compound  symmetry  theory  computed direct band gap [eV]
HgZn3S2Te2  R3m  M05-2X  2.408